First-principles data

GGA-PBEsol run on MgLaPtIn3 (Pmma), -3% biaxial strain in the (001) plane finished: average DOS within approximately ±0.4 eV of the Fermi level = 0.360 states/eV per atom, elastic strain energy = 22.03 meV atom⁻¹, average in-plane normal stress (+ tensile, − compressive) = -5.349 GPa
GGA-PBEsol run on orthorhombic Mg2Zn2S3Se (Cmm2, No. 35) finished: Debye characteristic temperature from elastic data = 312.3 K